Fe$_5$Sn (Cmmm, No. 65), same cell size and shape as Fe$_5$Ge by HSE06 → DOS within ~0.2 eV of E$_F$ 0.342 states/eV per atom, spin polarization ratio near the Fermi energy -26.61 %, maximum local spin moment 3.054 Bohr magnetons
MoGeO2 (C2/m), -3% biaxial strain in the (010) plane, other dimensions held by MGGAC → DOS within ~0.2 eV of E$_F$ 0.312 states/eV per atom, average v$_F$ 6.815 10⁵ m/s
WNi$_3$ (Pm$\bar{3}$m, No. 221) by r2SCAN → E$_{form}$ 0.2 eV per atom
Lu$_3$HfPd$_4$ (Cm, No. 8), +0.8% axial strain in the [001] direction by vdW-DF-cx → DOS within ~0.2 eV of E$_F$ 0.575 states/eV per atom
TiMoSi (Ima2, No. 46) by PBEsol → longitudinal wave speed c$_L$ in a polycrystal 7.321 km/s, aggregate shear-wave velocity V$_S$ 4.141 km/s, Debye temperature from elastic constants 561.6 K
Pb5S4Te (R-3m), -2% biaxial strain in the (11-20) plane by PET-OMat-S (machine-learned potential) (remark: without LO-TO splitting) → highest Γ-point phonon frequency 226 1/cm
BaPbHf$_2$O$_6$ (Imm2, No. 44) by r2SCAN (remark: without LO-TO splitting) → highest Γ-point phonon frequency 827 1/cm
In3Ga4SbAs6 (Cm) by N12 → mean atomic volume 26 Å³/atom